First-principles data

Calculations on a surface Al atom (bonded to 6 Al, and to Cl and Mo of the adsorbate; 0.3 Å above the adsorbate-free surface's top heavy atom) beside the adsorbed product of the step MoOCl4 → MoOCl3* + Cl* on Al(111) (clean surface) (areal coverage of 0.91 per square nanometer) with r2SCAN+rVV10 (remark: the product may have lower forms) yield a smallest bond length d(Al–Al) of 2.80 angstrom, a largest bond length d(Al–Al) of 2.91 angstrom, a r(Al_surf–Cl_ads) of 2.34 angstrom and a r(Al_surf–Mo_ads) of 2.90 angstrom.